Calculated properties

Calculations on an O atom (bonded to Mo) of intact adsorbed MoO2Cl2 on amorphous Ta2O5 with 4.7 OH per nm² (coverage 0.79 per nm²) with HSE06 ΔSCF on r2SCAN+rVV10 geometries (remark: not checked against measurements; one small patch, and a learned potential made the glass; the surface is metastable, as it has a lower form) yield an O 1s XPS chemical shift referenced to the O atom bonded to Mo in the free MoO2Cl2 molecule of -2.14 eV. With r2SCAN ΔSCF, we obtain for Lu on Hf's site next to interstitial Cu in monoclinic HfO2 (space group P21/c) (charge +2, atom: O with 1 Cu at 1.82 Å, 2 Hf at 2.18 Å and 1 Lu at 2.30 Å, 1.8 Å from the defect) (remark: such values missed their lab check; less sure, as charge may have moved towards the hole) an O 1s core-level shift relative to the same site in the perfect crystal of 1.09 eV, an O 1s core-level binding energy shift relative to the average over O sites in the perfect crystal of 0.85 eV and a screening contribution to the O 1s binding-energy shift with respect to the corresponding site in the pristine crystal of -0.56 eV. With PBEsol ΔSCF on HSE06 geometries, we obtain for an O atom (bonded to 1 Ga at 1.80 Å, 1 Hf at 1.98 Å and 1 In at 2.23 Å; 2.2 Å from the defect's centre; 0.8 Å into the amorphous InGaZnO4 from the interface) at an O vacancy (charge +2; 0.9 Å into the amorphous InGaZnO4 from the interface) in a stack of amorphous InGaZnO4 capped with amorphous HfO2 (remark: atoms' shifts narrowly missed their lab check; one small model of the interface; includes a wider rearrangement of the stack) an O 1s binding energy shift with respect to the same atom without the defect of 0.29 eV, an initial-state part of the defect-induced O 1s BE shift (same atom, with vs. without the defect) of 0.27 eV and an O 1s ΔBE, final-state part (with defect minus without, same atom) of 0.02 eV. Calculations on an O atom (bonded to 3 Hf at 2.02 to 2.13 Å; 1.8 Å from the defect's centre; 3.3 Å into the amorphous HfO2 from the interface) at an O vacancy (charge +2; 4.2 Å into the amorphous HfO2 from the interface) in a stack of a-HfO2/1L-WS2 heterostructure with HSE06 ΔSCF on HSE06+D3(BJ) geometries (remark: atoms' shifts narrowly missed their lab check; one small model of the interface) yield an O 1s binding energy shift with respect to the same atom without the defect of 1.16 eV. With HSE06 ΔSCF, we obtain for an O atom (bonded to 2 Si at 1.60 to 1.73 Å with an angle of 137°; 3.7 Å from the defect's centre; 0.2 Å into the amorphous SiO2 from the interface) at a regular Si-Si bond with added H (charge -1; 0.3 Å into the amorphous SiO2 from the interface) in a stack of Si(001) with an overlayer of SiO2 (remark: atoms' shifts narrowly missed their lab check; one small model of the interface; the passivant doesn't stay bonded at the defect) an O 1s binding energy shift with respect to the same atom without the defect of -1.27 eV. Calculations on an O atom (neighbours Ga at 1.84 Å (which has 4 O), Ga at 1.89 Å (5 O), Ga at 2.22 Å (5 O); 3.43 Å from the defect) at an O vacancy (charge 0; the missing O was bonded to 3 Ga; nearest metals Ga at 1.5 Å, Ga at 1.6 Å, Ga at 2.6 Å, Ga at 3.5 Å and Zn at 3.5 Å) in amorphous 1:4:1 indium-gallium-zinc oxide with r2SCAN ΔSCF (remark: not checked against measurements; a learned potential made the glass) yield an EB(O 1s) − ⟨EB(O 1s, defect-free film)⟩ of -0.50 eV. Calculations on an O atom (bonded to 1 Zr at 1.91 Å and 1 Hf at 1.95 Å with an angle of 154°; 2.2 Å from the defect's centre; 0.8 Å into the orthorhombic Hf0.5Zr0.5O2 from the interface) at an O vacancy (charge +2; 3.0 Å into the orthorhombic Hf0.5Zr0.5O2 from the interface) in a stack of orthorhombic Hf0.5Zr0.5O2(100)/amorphous SiO2 stack with HSE06 ΔSCF (remark: atoms' shifts narrowly missed their lab check; one small model of the interface; the alloy is an ordered stand-in) yield an O 1s binding energy shift with respect to the same atom without the defect of 0.42 eV. Calculations on an O atom (neighbours In at 2.09 Å (which has 5 O), In at 2.10 Å (5 O), In at 2.27 Å (6 O), In at 2.34 Å (5 O); 2.43 Å from the defect) at an O vacancy holding one H (charge -1; as H on metal; the missing O was bonded to 4 In; nearest metals In at 2.0 Å, In at 2.2 Å, In at 2.3 Å, In at 2.4 Å and Zn at 3.3 Å) in In-Zn-O in the amorphous phase (In:Zn at. ratio 5:1) with HSE06 ΔSCF on r2SCAN geometries (remark: not checked against measurements; a learned potential made the glass; it may ionize in a larger cell; metals trap two of the electrons, and in HSE06 such forms are almost never as stable as charge +1; without the cell's charged background, about 0.2 eV higher per unit of positive charge) yield an EB(O 1s) − ⟨EB(O 1s, defect-free film)⟩ of 0.01 eV. With HSE06 ΔSCF on r2SCAN geometries, we obtain for the O atom (of those within 4 Å) whose 1s level changes most at an O vacancy (charge +2) in Ga-Zn-O in the amorphous phase (Ga:Zn at. ratio 1:5) (remark: not checked against measurements; a learned potential made the glass; without the cell's charged background, about 0.2 eV higher per unit of positive charge; some sites include a lasting rearrangement of the glass) an average O 1s binding energy shift of the 7 O atoms coordinated by 4 Zn, with respect to the O average in the defect-free film of 0.53 eV. With HSE06 ΔSCF on r2SCAN+rVV10 geometries, we obtain for an O atom (in C2H3O2; bonded to C, and to In of the surface; one of 2 alike) of the adsorbed product of the step OH* + AcOH → OAc* + H2O on bixbyite (Ia-3) In2O3 with a hydroxylated (111) face carrying bridging OH at an areal density of 3.4 nm⁻² (surface coverage 0.56 nm⁻²) (remark: not checked against measurements; the product may have lower forms) an O 1s XPS chemical shift referenced to the O atom bonded to C in the free AcOH molecule of -2.10 eV. Calculations on an O atom (in C5H7O2; bonded to C, and to Zn of the surface; accepting an H bond from O) of reacted acetylacetone (enol) (split into C5H7O2 (on Zn) and H (on O)) on fluorinated wurtzite ZnO(10-10) slab, 11.9 F per nm² (surface coverage 0.75 nm⁻²) with r2SCAN ΔSCF on r2SCAN+rVV10 geometries (remark: not checked against measurements; the surface is metastable, as it has a lower form; other products may be lower) yield a core-level shift (CLS) of O 1s with respect to O bound to C in the free acetylacetone molecule of 0.77 eV, an initial-state part of the O 1s shift (relative to O bonded to C in gaseous Hacac) of 2.03 eV and a screening contribution to the O 1s CLS vs. O bonded to C in gas-phase acacH of -1.26 eV. Calculations on an O atom (bonded to 3 Al at 1.79 to 1.96 Å; 4.6 Å into the amorphous Al2O3 from the interface) in a stack of orthorhombic HfO2(100)/amorphous Al2O3 stack with HSE06 ΔSCF (remark: atoms' shifts narrowly missed their lab check; one small model of the interface) yield an O 1s core-level shift with respect to the mean binding energy in the a-Al2O3 interior of -0.15 eV. With HSE06 ΔSCF on r2SCAN geometries, we obtain for an O atom (neighbours Zn at 1.88 Å (which has 4 O), Ga at 1.92 Å (5 O), Zn at 1.95 Å (4 O); 2.62 Å from the defect) at interstitial H (charge -1; as H on metal; nearest metals Ga at 1.5 Å, Zn at 2.8 Å, Zn at 2.9 Å, Ga at 3.1 Å and Ga at 3.2 Å) in amorphous Ga-Zn oxide (Ga:Zn = 1:1) (remark: not checked against measurements; a learned potential made the glass; usually not the lowest form at this charge; without the cell's charged background, about 0.2 eV higher per unit of positive charge) an EB(O 1s) − ⟨EB(O 1s, defect-free film)⟩ of -0.91 eV. Calculations on an O atom (of a hydroxyl; neighbours Ga at 1.86 Å (which has 5 O), Ga at 1.96 Å (6 O); H at 1.014 Å; 1.01 Å from the defect) at an O vacancy holding two H (charge +2; as one H on metal and a hydroxyl; the missing O was bonded to 1 In and 2 Ga; nearest metals Ga at 1.8 Å, Ga at 2.0 Å, In at 2.6 Å, In at 3.3 Å and In at 3.3 Å) in In-Ga-O in the amorphous phase (In:Ga at. ratio 2:1) with HSE06 ΔSCF on r2SCAN geometries (remark: a learned potential made the glass; includes a lasting rearrangement of the glass; without the cell's charged background, about 0.2 eV higher per unit of positive charge) yield an EB(O 1s) − ⟨EB(O 1s, defect-free film)⟩ of 1.28 eV. With HSE06 ΔSCF, we obtain for an O atom (bonded to 1 C at 1.44 Å and 1 Al at 1.74 Å with an angle of 139°; 2.5 Å from the defect's centre; 0.5 Å into the amorphous Al2O3 from the interface at the C face (000-1) of 4H-SiC) at an O vacancy (charge -2; 1.8 Å into the amorphous Al2O3 from the interface at the C face (000-1) of 4H-SiC) in a stack of Al2O3 on 4H-SiC(0001) (remark: atoms' shifts narrowly missed their lab check; one small model of the interface) a ΔEB(O 1s) referenced to the average line position inside the a-Al2O3 layer without the defect of -1.31 eV. With r2SCAN ΔSCF, we obtain for a random atom in non-crystalline Ga2O3 (defect-free) (remark: not checked against measurements; a learned potential made the glass) a mean O 1s core-level binding-energy shift over 64 sites (relative to the O mean in the defect-free film) of -0.05 eV, an O 1s core-level binding energy shift relative to the O average in the defect-free film (minimum over 64 sites) of -1.10 eV, a maximum ΔEB(O 1s) over 64 sites, referenced to the mean for O in the defect-free film of 0.93 eV, a 1-sigma scatter of the oxygen 1s core-electron binding energy shift (ΔCEBE) across 64 sites of 0.48 eV, an average O 1s binding energy shift of the 3 O atoms coordinated by 2 Ga, with respect to the O average in the defect-free film of -0.75 eV and an average O 1s binding energy shift of the 56 O atoms coordinated by 3 Ga, with respect to the O average in the defect-free film of -0.01 eV.